At the DFT-r2SCAN level, Y3Cu4Al2 (C2/m) shows a real relative permittivity (n² − k²) at 633 nm of -9.4 and an imaginary relative permittivity (2nk) at 633 nm of 12. At the r²SCAN+rVV10 level, C4H4Cl4O3 (P21/c) shows an electron m* at 11° relative to the a–b plane normal of 49 m0. At the r²SCAN+rVV10 level, RbK2BiI6 (R3) shows an average Bader volume of Rb of 29.9 Å³, an average Bader volume of K of 23.2 Å³, an average Bader volume of Bi of 24.6 Å³ and an average Bader volume of I of 57.8 Å³. According to DFT-r2SCAN, CrPt12Al3 (P4/mmm) has a PDOS(EF) of chromium 3d orbitals per eV per atom of Cr of 2.38, a PDOS(EF) of platinum 5d orbitals per eV per atom of Pt of 0.87 and a PDOS(EF) of aluminum 3p orbitals per eV per atom of Al of 0.10. At the DFT-r2SCAN level, BaSr2Zn3 (P4/mmm) shows an ε2^inter(3 eV) of 3.5 and an ε2^inter(5 eV) of 3.6. According to r²SCAN+rVV10, Cr3Te4 (C2/m) has a μ_0M_s of 0.68 T and a spin polarization of the density of states at the Fermi level of 99 %. When it is measured, the saturation moment per atom is 0.986 μB (monoclinic). At the r²SCAN+U level, Mn3Ti3Sn2O16 (Cm) shows an electron effective mass mn* (density of states) of 5.1 m0, an effective density of states in the conduction band at 300 K of 2.9e+20 cm^-3, a separation between the lowest conduction band and the next one of the same spin of 0.00 eV, an effective mass of a hole (m*h) of 6.0 m0, a hole DOS effective mass of 7.5 m0 and an effective density of states in the valence band at 300 K of 5.1e+20 cm^-3. At the DFT-r2SCAN level, ZrRh6In5 (Cmmm) shows an absorption cross section per particle volume (C_abs/V) for a small sphere immersed in water, 400 to 700 nm of 14 μm²/μm³ and an absorption cross section per particle volume (C_abs/V) for a small sphere immersed in water, 700 to 1350 nm of 5.4 μm²/μm³. According to r²SCAN+rVV10, Ni5SbSe2 (I4/mmm) (remark: metallic, and in good metals electrons carry most of the heat) has a B/G ratio of 1.73, a speed of sound (longitudinal) of 3.61 km s⁻¹, a vt of 2.06 km s⁻¹, a mean sound velocity vm of 2.29 km s⁻¹, a Debye temperature θD of 275 K and a minimum phonon thermal conductivity of 0.70 W/(m K). At the r²SCAN + spin-orbit coupling level, scheelite-type KIO4 shows an energy separation of the spin-split valence bands of 0.00 meV, a valence-band spin-splitting coefficient α of 0.00 eV Å, a CB spin splitting of 0.00 meV and a conduction-band spin-splitting coefficient α of 0.00 eV Å. At the r²SCAN+rVV10 level, Rb4ScNp3S8 (R-3m) shows a Np spin moment magnitude (with SOC) of 3.49 μB and a total spin moment M_spin with spin–orbit coupling (SOC) of 11.62 μB per formula unit. At the DFT-r2SCAN level, TiCo2Cu (Fm-3m) shows a formation energy from the elements of -0.09 eV atom⁻¹. At the DFT-r2SCAN level, Ti2TaPt (Ama2) shows a D(EF) with spin-orbit interaction of 0.71 per eV per atom and an E_coh with spin-orbit coupling of 6.15 eV atom⁻¹. At the DFT-r2SCAN level, La2TiIr3Si4 (P-4m2) shows a closest Ir–Si contact distance of 2.43 Å, a closest Ti–Si contact distance of 2.55 Å and a closest La–Si contact distance of 3.20 Å. At the DFT-r2SCAN level, MgCuIn (P-62m) shows an absorption cross section per particle volume (C_abs/V) for a small sphere immersed in water, 400 to 700 nm of 8.6 μm²/μm³ and an absorption cross section per particle volume (C_abs/V) for a small sphere immersed in water, 700 to 1350 nm of 3.6 μm²/μm³. At the DFT-r2SCAN level, La2Rh2PtSi3 (Amm2) shows a (ρλ)_max (worst transport axis) of 25.2 ×10⁻¹⁶ Ω m². At the DFT-r2SCAN level, BaCa2Ag2 (P2_1/m) shows an absorption cross section per particle volume (C_abs/V) for a small sphere immersed in water, 400 to 700 nm of 45 μm²/μm³ and an absorption cross section per particle volume (C_abs/V) for a small sphere immersed in water, 700 to 1350 nm of 6.7 μm²/μm³. At the DFT-r2SCAN level, LaCuSn (P6_3/mmc) shows a L* (CIELAB colour) of 70, a colour parameter a* of 2, a b* (CIELAB color) of 2 and a CIELAB chroma of 3. According to DFT-r2SCAN, Ni5Zn2Sn (I4/mmm) has a hyperbolic bandwidth of 0.00 eV and a mean imaginary part of the interband dielectric function from 800 to 2500 nm of 37. At the DFT-r2SCAN level, BaRh12B6 (R-3m) shows a mean net atomic charge of Ba from Bader analysis of 1.32 e, a mean net atomic charge of Rh from Bader analysis of -0.12 e and a mean net atomic charge of B from Bader analysis of 0.02 e. At the DFT-r2SCAN level, Gd3AlVS7 (P6_3) shows a hole eff. mass (ab plane) of 12 m0 and a hole effective mass along the c axis of 0.91 m0. At the DFT-r2SCAN level, Sr3MgAl8 (R3m) shows a formation energy from the elements of -0.19 eV atom⁻¹. According to DFT-r2SCAN, the 99Ru Mössbauer parameters of NbNiRu (Amm2) has a mean IS (vs. metallic Ru) of 0.02 mm/s. According to r²SCAN+U, VOF (C2) has an average Bader volume of V of 8.2 Å³, an average Bader volume of O of 12.9 Å³ and an average Bader volume of F of 11.9 Å³. At the DFT-r2SCAN level, NbMnAl2 (P4/mmm) shows a maximum sphere-projected spin moment of 3.62 μB. At the r²SCAN + spin-orbit coupling level, AsP3 (Pm) shows an energy separation of the spin-split valence bands of 5 meV, a CB spin splitting of 0.00 meV and a conduction-band spin-splitting coefficient α of 0.15 eV Å. According to r²SCAN shifted to the HSE06 gap, Ba3CaAm2O9 (P-3m1) has a long-wavelength refractive index of 2.12, an ε_inf of 4.48, a n(589 nm) of 2.19, a long-wavelength birefringence of 0.003, a Δn(589 nm) of 0.001 and an Abbe number (νd) of 18. According to DFT-r2SCAN, HfTiNi (Cmcm) has a C44 of 34.0 GPa, a C55 of 76.4 GPa and a C66 of 41.9 GPa. According to r²SCAN+rVV10, C14H14O2S (Pc) has a band-gap shift per unit pressure of -92.9 meV/GPa, a calculated volumetric deformation potential of the energy gap of 1.02 eV, a calculated slope of the minimum direct gap vs. ln(V/V0) of 0.74 eV and a bulk modulus under hydrostatic loading of 11.0 GPa. According to DFT-r2SCAN, Ni4ZnGa3 (P4/mmm) has a formation energy from the elements of -0.35 eV atom⁻¹. At the r²SCAN+rVV10 level, Ca2LaPaBi4 (P2/m) shows a formation energy from the elements of -0.90 eV atom⁻¹. According to r²SCAN + spin-orbit coupling, PdSiS3 (C2/m) has an energy separation of the spin-split valence bands of 0.00 meV, a valence-band spin-splitting coefficient α of 0.00 eV Å, a CB spin splitting of 0.00 meV and a conduction-band spin-splitting coefficient α of 0.00 eV Å.